Calculated properties

Q: What does vdW-DF2 give for CsKTl2O2 (P-1)?
A: The volume is 29.5 Å³ per atom.